Calculated properties

According to PBE+U, Hf₃NbO₈ (Pm-3m) has a volume of 10.8 Å³/atom.

At the DFT-PBEsol level, AuIn₂Sb₂ (P-3m1) (remark: doubtful) shows a density of states within about 0.2 eV of the Fermi level of 0.489 states/eV per atom.

At the RPBE level, a nanosheet of TaMoTe₄ shows a calculated band gap of 0.00 eV.

According to HSE03, half-Heusler ZrCoSb has a calculated band gap of 1.39 eV.